First-principles data

## monoclinic Sc3Se2O2 (C2/m)
PBEsol results
volume: 16.1 Å³ per atom

## Hg7Se6Te (R3m)
r2SCAN results
lattice constant a: 4.412 Å
lattice constant c: 75.67 Å
density: 7.830 g/cm³
mean distance to the nearest neighbour: 2.685 Å
shortest distance from Hg to its first shell of neighbours: 2.650 Å
longest distance from Hg to its first shell of neighbours: 2.841 Å

## PdCu4Sb (F-43m), +3.38% shear strain between [001] and [110]
BEEF-vdW results
density of states within about 0.2 eV of the Fermi level: 0.421 states/eV per atom
energy relative to the unstrained cell: 1.711 meV/atom
shear stress: 1.143 GPa

## orthorhombic In2GaN3 (Imm2)
vdW-DF3-opt2 results
energy of formation: -0.18 eV per atom

## monoclinic WNbGe2Si2 (Cm)
SevenNet-0 (machine-learned potential) results
lowest optical phonon at the zone centre (negative if imaginary): 85.85 cm⁻¹

## orthorhombic Sr2CuO3 (Immm), uniaxially strained by +2% along [001]
r2SCAN results
remark: without LO-TO splitting
top optical phonon: 542 cm⁻¹

## orthorhombic HfNbFe (Imma)
HSE06 results
energy of formation: 0.30 eV per atom

## tetragonal MgCdSi2P4 (I-4)
PBEsol results
longitudinal speed of sound in a polycrystal: 6.359 km/s
transverse speed of sound in a polycrystal: 3.386 km/s
elastic Debye temperature: 409.5 K